DFT results

| compound | symmetry | system | functional | remark | ΔE_f [eV/atom] |
|---|---|---|---|---|---|
| Hf2Zr3Se4Te6 | Cm | 2D form, 1 ML | vdW-DF3-opt2 | doubtful: it includes the strain energy of another functional's geometry | -0.96 |
| LaY2In | I-4m2 | - | r²SCAN+SOC | doubtful: it includes the strain energy of another functional's geometry | -0.32 |